Within r2SCAN, substitutional S on the N site (SN) (next to 3 Al and 3 Nb) in niobium aluminum nitride (Nb2AlN3) [C2/m] (site fraction 1/18) (remark: doubtful: it includes the strain energy of another functional's geometry) is found to have a substitutional energy of 2.34 eV.
Within LAK, substitutional Cd on the Ga site (CdGa) in barium lanthanum gallium oxide (BaLaGaO4) [P2_12_12_1] (site fraction 1/4) (remark: doubtful: it includes the strain energy of another functional's geometry) is found to have a substitutional energy of 4.33 eV.
Within PET-MAD-S 1.6 (machine-learned potential), Sb substituting for Sn (4-fold site) in SnCSi [P3m1] (1 in 8) is found to have a substitutional energy of 0.92 eV.
Substitutional Si on the Sb site (SiSb) in yttrium platinum bismuth antimonide (Y2Pt2BiSb) [R3m] (site fraction 1/4) was studied in PBE, where its substitutional energy equals 0.92 eV.
Substitutional Sb on the Ge site (SbGe) (site 3 of 4) in SiGe [Pmm2] (site fraction 1/12) was studied in LDA, where its substitutional energy equals 0.89 eV.
Within optB88-vdW, substitutional Se on the Te site (SeTe) (site 2 of 3) in Pt4Te7S [P3] (site fraction 1/21) (remark: doubtful: it includes the strain energy of another functional's geometry) is found to have a substitutional energy of -0.03 eV.
Substitutional C on the Ge site (CGe) (site 4 of 4) in Ge2STe [Cm] (site fraction 1/16) was studied in RPBE (remark: doubtful: it includes the strain energy of another functional's geometry), where its substitutional energy equals 3.56 eV.
Ga substituting for Cd in Cd2Al5 [I4/mmm] (1 in 10) was studied in revPBE+D3(BJ) (remark: doubtful: it includes the strain energy of another functional's geometry), where its substitutional energy equals -0.30 eV.
Within PBEsol, Ag substituting for Cr in a sheet of CrSiTe3 (1 in 6) (remark: doubtful) is found to have a substitutional energy of 0.92 eV.
Within MACE-MPA-0 (machine-learned potential), substitutional Si on the Al site (SiAl) in intermetallic Be2Ir4GaAl [R-3m] (site fraction 1/4) is found to have a substitutional energy of 0.03 eV.
Substitutional As on the Te site (AsTe) in Ti2CTe2 [I4/mmm] (site fraction 1/10) was studied in LDA (remark: doubtful: it includes the strain energy of another functional's geometry), where its substitutional energy equals 0.52 eV.
Within r2SCAN, substitutional Ga on the Mn site (GaMn) in manganese sulfide (MnS) [R-3m] (site fraction 1/14) (remark: doubtful) is found to have a substitutional energy of 1.63 eV.
Substitutional Al on the Zn site (AlZn) in kesterite-type Cu2ZnSiSe4 (site fraction 1/4) was studied in PET-OMAD-S (machine-learned potential), where its substitutional energy equals 0.14 eV.
Within PBEsol, substitutional Al on the Ge site (AlGe) (next to 6 Ag and 3 Sc) in scandium silver germanide (ScAgGe) [P31m] (site fraction 1/18) is found to have a substitutional energy of 0.34 eV.
Within PBEsol, substitutional Ta on the Ti site (TaTi) (site 1 of 2) in TiSi2C3 [P3m1] (site fraction 1/8) is found to have a substitutional energy of 0.90 eV.
Within PET-OMat-S (machine-learned potential), Cl substituting for S in HgCdSTe [P-4m2] (1 in 8) is found to have a substitutional energy of -0.83 eV.
Substitutional Sn on the Ni site (SnNi) (site 2 of 2) in magnesium nickel sulfide (MgNi4S8) [R-3m] (site fraction 1/8) was studied in SevenNet-l3i5 (machine-learned potential), where its substitutional energy equals 0.00 eV.
Within PBEsol, substitutional Ru on the Mo site (RuMo) in Nb2MoCN2 [P-6m2] (site fraction 1/4) (remark: doubtful: it includes the strain energy of another functional's geometry) is found to have a substitutional energy of 2.99 eV.
Within r2SCAN, substitutional Cd on the In site (CdIn) in Sc6In2CN [Fm-3m] (site fraction 1/8) is found to have a substitutional energy of 0.79 eV.
Within PET-OMat-S (machine-learned potential), substitutional Nb on the Zr site (NbZr) in tetragonal ZrO2 (site fraction 1/8) is found to have a substitutional energy of 3.39 eV.
Within SevenNet-0 (machine-learned potential), substitutional Cd on the Ga site (CdGa) in scandium indium gallium oxide (Sc2InGaO6) [R3] (site fraction 1/4) is found to have a substitutional energy of 3.04 eV.
Within PW91, substitutional Cl on the N site (ClN) in titanium nitride (TiN) (site fraction 1/16) (remark: doubtful: it includes the strain energy of another functional's geometry) is found to have a substitutional energy of 3.86 eV.
Within PBE, O substituting for C (next to 4 Hf and 2 Ta) in HfTa2C3 [I4/mmm] (1 in 15) (remark: doubtful: it includes the strain energy of another functional's geometry) is found to have a substitutional energy of -3.21 eV.
Within PBEsol, Ag substituting for Cu (site 3 of 3) in AuCuSn2 [P3m1] (1 in 9) is found to have a substitutional energy of 0.20 eV.